Computed values

crystal & system & functional & remark & result \\
\hline
atomic O adsorbed on 4H-SiC(000-1), with one H on each top C atom & coverage 1.02 per nm² & rev-vdW-DF2//r2SCAN+rVV10 & not checked against measurements; at best metastable, as a reacted form is lower in r2SCAN+rVV10; a bond of the surface opens & E_ad (negative values indicate attraction to the surface) -3.68 eV; binding energy relative to ½ O2 (negative = more stable than ½ O2) -0.60 eV \\
Ru(EtCp)(dmpd) adsorbed on Ru(0001) precovered with 1.3 (EtCp) per nm² & 1.59 nm² cell, dmpd: 2,4-dimethylpentadienyl & RPBE//rev-vdW-DF2 & the same calculation in rev-vdW-DF2 missed its lab check on clean surfaces & adsorption energy, with more negative values meaning stronger binding 1.00 eV; weakening of adsorption relative to the clean surface (positive if weaker) 0.38 eV \\
NH3 adsorbed on bare α-quartz SiO2(0001) with siloxane-bridge termination & coverage 0.70 per nm², intact & r2SCAN+rVV10 & not checked against measurements & E_ad (negative values indicate attraction to the surface) -0.20 eV \\
Ti(OMe)4 adsorbed on bare Si(100), with buckled dimers (p(2×2)) & coverage 0.85 per nm², intact & RPBE-D3//r2SCAN+rVV10 & the same calculation in r2SCAN+rVV10 missed its lab check; counts from the monomer, though the vapour can be largely dimers & E_ad (negative values indicate attraction to the surface) -2.04 eV \\